{"formula": "AgV₄O₁₀", "sg": "P1, no. 1", "xc": "r²SCAN+U", "bulk modulus [GPa]": 69}
{"formula": "Sc2IrCuGa4", "sg": "Amm2", "xc": "r²SCAN", "bulk modulus [GPa]": 123}
{"formula": "Zr₂AuIn", "sg": "P4/mmm, no. 123", "xc": "r²SCAN", "bulk modulus [GPa]": 117}
{"formula": "AgSc₅Se₈", "sg": "F4̄3m, no. 216", "xc": "r²SCAN+rVV10", "bulk modulus [GPa]": 67}
{"formula": "CH5NaO6P2", "sg": "P21/c", "xc": "r²SCAN+rVV10", "bulk modulus [GPa]": 28}
{"formula": "monoclinic ReO₂", "xc": "r²SCAN", "bulk modulus [GPa]": 230}
{"formula": "Mg₂TaIr₃", "sg": "Cmmm, no. 65", "xc": "r²SCAN", "bulk modulus [GPa]": 192}
{"formula": "Hf₃Zr₂N₄", "sg": "C2/m, no. 12", "xc": "r²SCAN", "bulk modulus [GPa]": 228}
{"formula": "LaNiC2", "sg": "Cc", "xc": "r²SCAN", "bulk modulus [GPa]": 142}
{"formula": "CuTeSe₄", "sg": "P2/c, no. 13", "xc": "r²SCAN+rVV10", "bulk modulus [GPa]": 35}
{"formula": "Ca₂PtAlO₆", "sg": "P2₁/c, no. 14", "xc": "r²SCAN", "bulk modulus [GPa]": 188}
{"formula": "CuSi₂P₃", "sg": "Imm2, no. 44", "xc": "r²SCAN", "bulk modulus [GPa]": 106}
{"formula": "MgHfZrAg", "sg": "P4mm", "xc": "r²SCAN", "bulk modulus [GPa]": 82}
{"formula": "Ca₅NbN₄F₂", "sg": "Amm2, no. 38", "xc": "r²SCAN", "bulk modulus [GPa]": 71}
{"formula": "Co₂Mn₃O₈", "sg": "Pmn2₁, no. 31", "xc": "r²SCAN+U", "bulk modulus [GPa]": 165}
{"formula": "Mg₄SnSi", "sg": "P4/mmm, no. 123", "xc": "r²SCAN", "bulk modulus [GPa]": 52}